Computed values

Task: estimate the DFT (r2SCAN) result for Al23Ni6Y4 (C2/m) (remark: metallic, and in good metals electrons carry most of the heat).
Answer: B/G 1.52, longitudinal sound velocity 6.96 km/s, shear wave velocity 4.12 km/s, average speed of sound 4.56 km/s, θ_Debye 536 K and minimum lattice thermal conductivity 1.3 W/m-K

Q: What does DFT (r2SCAN) give for Mn2CaP2 (P-3m1)?
A: The B/G is 1.39, the longitudinal sound velocity is 5.91 km/s, the shear wave velocity is 3.58 km/s, the average speed of sound is 3.96 km/s, the θ_Debye is 439 K and the minimum lattice thermal conductivity is 1.0 W/m-K.

Q: What does DFT (r2SCAN) give for MgCuIn (P-62m) (remark: metallic, and in good metals electrons carry most of the heat)?
A: The B/G is 2.15, the longitudinal sound velocity is 4.32 km/s, the shear wave velocity is 2.32 km/s, the average speed of sound is 2.59 km/s, the θ_Debye is 293 K and the minimum lattice thermal conductivity is 0.72 W/m-K.

Task: estimate the DFT (r2SCAN) result for BiMg2 (I4/mmm) (remark: metallic, and in good metals electrons carry most of the heat).
Answer: B/G 2.99, longitudinal sound velocity 3.32 km/s, shear wave velocity 1.60 km/s, average speed of sound 1.79 km/s, θ_Debye 183 K and minimum lattice thermal conductivity 0.42 W/m-K

Task: estimate the DFT (r2SCAN) result for Sc4NS2 (Cmmm) (remark: metallic, and in good metals electrons carry most of the heat).
Answer: B/G 1.42, longitudinal sound velocity 7.41 km/s, shear wave velocity 4.47 km/s, average speed of sound 4.94 km/s, θ_Debye 564 K and minimum lattice thermal conductivity 1.3 W/m-K

Task: estimate the DFT (r2SCAN) result for strontium thioaluminate (SrAl2S4) (I422).
Answer: B/G 1.57, longitudinal sound velocity 5.22 km/s, shear wave velocity 3.06 km/s, average speed of sound 3.39 km/s, θ_Debye 352 K and minimum lattice thermal conductivity 0.77 W/m-K

Q: What does r2SCAN+U give for NiCaH3BP2O10 (C2/c)?
A: The B/G is 1.59, the longitudinal sound velocity is 6.86 km/s, the shear wave velocity is 4.01 km/s, the average speed of sound is 4.45 km/s, the θ_Debye is 620 K and the minimum lattice thermal conductivity is 1.8 W/m-K.

Q: What does DFT (r2SCAN) give for Co2LaSbN (Cmcm) (remark: metallic, and in good metals electrons carry most of the heat)?
A: The B/G is 1.92, the longitudinal sound velocity is 4.99 km/s, the shear wave velocity is 2.76 km/s, the average speed of sound is 3.08 km/s, the θ_Debye is 362 K and the minimum lattice thermal conductivity is 0.91 W/m-K.

Q: What does r2SCAN+rVV10 give for InCa11Sb9 (Iba2)?
A: The B/G is 1.55, the longitudinal sound velocity is 4.16 km/s, the shear wave velocity is 2.45 km/s, the average speed of sound is 2.71 km/s, the θ_Debye is 261 K and the minimum lattice thermal conductivity is 0.53 W/m-K.

Q: What does DFT (r2SCAN) give for ZnAu6Zr2 (C2/m) (remark: metallic, and in good metals electrons carry most of the heat)?
A: The B/G is 4.02, the longitudinal sound velocity is 3.67 km/s, the shear wave velocity is 1.59 km/s, the average speed of sound is 1.79 km/s, the θ_Debye is 203 K and the minimum lattice thermal conductivity is 0.55 W/m-K.

Q: What does DFT (r2SCAN) give for potassium hexanitroruthenate(II) (K4Ru(NO2)6) (R-3)?
A: The B/G is 1.68, the longitudinal sound velocity is 3.77 km/s, the shear wave velocity is 2.17 km/s, the average speed of sound is 2.41 km/s, the θ_Debye is 288 K and the minimum lattice thermal conductivity is 0.73 W/m-K.

Q: What does DFT (r2SCAN) give for zinc thioaluminate (ZnAl2S4) (I-42m)?
A: The B/G is 1.70, the longitudinal sound velocity is 5.79 km/s, the shear wave velocity is 3.33 km/s, the average speed of sound is 3.69 km/s, the θ_Debye is 401 K and the minimum lattice thermal conductivity is 0.92 W/m-K.